First-principles data

- Tl2SiS4 (space group #2): r²SCAN electronic permittivity by r2SCAN 5.95
- Pt3Te22 (space group #8): r2SCAN+rVV10 energy of formation -0.06 eV/atom